First-principles data

Sn<sub>9</sub>Ba<sub>7</sub>O<sub>24</sub> (space group R3m, rhombohedral) / r2SCAN / ρ: 7.11 g/cm3 / E<sub>coh</sub> per atom: 5.13 eV per atom
Sn<sub>2</sub>HgEuP<sub>2</sub> (space group P-3m1, trigonal) / r2SCAN+rVV10 / ρ: 7.06 g/cm3 / E<sub>coh</sub> per atom: 3.36 eV per atom / density of states at the Fermi level: 0.27 per eV per atom
In<sub>2</sub>Co (space group Fddd, orthorhombic) / r2SCAN / ρ: 8.64 g/cm3 / E<sub>compound</sub> − E<sub>competing</sub> phases: 55 meV per atom / E<sub>coh</sub> per atom: 3.13 eV per atom / density of states at the Fermi level: 0.50 per eV per atom [measured: density = 8.68 g/cm³ (CuMg2 type)]
TaSi2AsP3 (space group Pnma) / r2SCAN / ρ: 4.72 g/cm3 / E<sub>compound</sub> − E<sub>competing</sub> phases: 111 meV per atom / E<sub>coh</sub> per atom: 4.63 eV per atom / density of states at the Fermi level: 0.16 per eV per atom
AuVB (space group Cmcm, orthorhombic) / r2SCAN / ρ: 12.05 g/cm3 / E<sub>compound</sub> − E<sub>competing</sub> phases: 173 meV per atom / E<sub>coh</sub> per atom: 5.17 eV per atom / density of states at the Fermi level: 0.35 per eV per atom
CdMg<sub>2</sub>As<sub>2</sub> (space group P4<sub>2</sub>/nmc, tetragonal), no spin / r2SCAN / ρ: 4.27 g/cm3 / E<sub>coh</sub> per atom: 2.63 eV per atom
ordered Ge<sub>0.125</sub>Si<sub>0.875</sub>C (space group P3m1, trigonal) / r2SCAN / ρ: 3.60 g/cm3 / E<sub>compound</sub> − E<sub>competing</sub> phases: 54 meV per atom / E<sub>coh</sub> per atom: 6.30 eV per atom
YLu<sub>2</sub>SiC (space group Cmcm, orthorhombic) / r2SCAN / ρ: 7.73 g/cm3 / E<sub>compound</sub> − E<sub>competing</sub> phases: 56 meV per atom / E<sub>coh</sub> per atom: 5.61 eV per atom / density of states at the Fermi level: 0.36 per eV per atom